| Crystal | Symmetry | System | Theory | Average displacement of first-nearest-neighbor atoms away from the defect site [angstrom] | Maximum host-atom displacement Δr_max [angstrom] |
|---|---|---|---|---|---|
| rock-salt barium oxide | - | neutral V_O defect, 32-atom host supercell | r2SCAN meta-GGA | 0.117 | 0.117 |
| TiGeO₄ | Cmmm, No. 65 | neutral V_Ge defect, 24-atom host supercell | DFT (PBEsol) | 0.201 | 0.494 |
| Ir₄SiGe₃ | R3, No. 146 | neutral Ge_Si defect, 32-atom host supercell | r2SCAN meta-GGA | 0.030 | 0.072 |
| PbRh₆Ge | P-6m2, No. 187 | neutral V_Rh defect (site 1 of 2), 24-atom host supercell | DFT (PBE) | -0.025 | 0.137 |
| Al₃Ga₂As₃Sb₂ | P1, No. 1 | neutral Al_Ga defect (next to 3 As and 1 Sb), 30-atom host supercell | DFT (PBE) | -0.008 | 0.013 |
| WTaS4 | P-6m2 | neutral Ta-on-W antisite, 24-atom cell | PBE+D3(BJ) | 0.026 | 0.028 |
| TiHfN₂ | P4/mmm, No. 123 | neutral V_N defect (next to 4 Hf and 2 Ti), 32-atom host supercell | r2SCAN meta-GGA | 0.007 | 0.014 |
| CuBa₂O₂Cl | R-3m, No. 166 | neutral V_Cu defect, 24-atom host supercell | DFT (PBEsol) | 0.298 | 0.298 |
| Ge3Si | P-4m2 | neutral Ge vacancy (next to 2 Ge and 2 Si), 32-atom cell | DFT (PBEsol) | -0.377 | 0.482 |
| AlBAs₂ | I2₁2₁2₁, No. 24 | neutral B_As defect (site 1 of 3), 32-atom host supercell | r2SCAN meta-GGA | -0.231 | 0.376 |
| alpha-calcium pentafluoroaluminate | C2/c, No. 15 | neutral V_Al defect, 28-atom host supercell | DFT (PBE) | 0.084 | 0.494 |
| MgZnO2 | P3m1 | neutral Zn vacancy, 36-atom cell | DFT (PBEsol) | 0.284 | 0.621 |
| In₄Te₂SeS | P3m1, No. 156 | neutral V_S defect, 32-atom host supercell | PBE+D3(BJ) | -0.305 | 0.314 |
| GaBPAs | R3m, No. 160 | neutral B_P defect, 28-atom host supercell | DFT (PBEsol) | -0.252 | 0.369 |
| A15 Ta3Ge | Pm-3n | neutral Ge-on-Ta antisite, 32-atom cell | r2SCAN meta-GGA | 0.039 | 0.138 |
| Al6P5As | P3m1 | neutral Al vacancy (site 3 of 6), 48-atom cell | DFT (PBEsol) | -0.167 | 0.197 |
| MgNaBO₃ | C2/c, No. 15 | neutral V_B defect, 36-atom host supercell | r2SCAN meta-GGA | -0.053 | 0.516 |
| BiGaFe₆ | P-6m2, No. 187 | neutral V_Fe defect (site 1 of 2), 24-atom host supercell | DFT (PBEsol) | 0.004 | 0.204 |
| Zn₂Cd₂S₃Se | P3m1, No. 156 | neutral V_Se defect, 32-atom host supercell | DFT (PBEsol) | -0.234 | 0.733 |
| ZrHfC₂ | R-3m, No. 166 | neutral V_C defect, 28-atom host supercell | r2SCAN meta-GGA | 0.090 | 0.093 |
| theta-alumina | - | neutral V_O defect (site 3 of 3), 30-atom host supercell | DFT (PBE) | -0.027 | 0.196 |
| NbMoS2Se2 | P3m1 | neutral S-on-Nb antisite, under -0.8% of biaxial strain in the (0001) plane, 24-atom cell | PBE+D3(BJ) | 0.096 | 0.247 |
| In₂Pd₃PCl | R3m, No. 160 | neutral In_Cl defect, 28-atom host supercell | DFT (PBEsol) | -0.101 | 0.225 |
| In₄AsSb₃ | R3m, No. 160 | neutral V_Sb defect (site 3 of 3), 32-atom host supercell | DFT (PBEsol) | -0.301 | 1.026 |
| PtSn₂S₃Se₃ | Cm, No. 8 | neutral V_Pt defect, 36-atom host supercell | r2SCAN+rVV10 | 0.107 | 0.485 |
| Pt₂S₃Te | P3m1, No. 156 | neutral S_Te defect, 24-atom host supercell | PBE+D3(BJ) | -0.055 | 0.160 |
| VMo₃S₇Se | Cm, No. 8 | neutral Vac_S defect (site 4 of 7), 24-atom host supercell | PBE+D3(BJ) | -0.017 | 0.053 |
| SiGeO4 | Cmmm | neutral Si-on-Ge antisite, under -2.25% of biaxial strain in the (001) plane ({001} on the underlying tetragonal axes), 24-atom cell | DFT (PBEsol) | -0.064 | 0.079 |
| CsCl-type FeCo | - | neutral Co_Fe defect, 32-atom host supercell | DFT (PBE) | 0.018 | 0.030 |
| HgCd₂SeTe₂ | P3m1, No. 156 | neutral V_Te defect (next to 3 Cd and 1 Hg), 24-atom host supercell | DFT (PBEsol) | -0.317 | 2.234 |
| aluminum tantalate | P2/c, No. 13 | neutral Ta_Al defect, 24-atom host supercell | DFT (PBEsol) | 0.077 | 0.157 |
| Ti5CN4 | C2/m | neutral N vacancy (site 1 of 2), 30-atom cell | r2SCAN meta-GGA | 0.086 | 0.104 |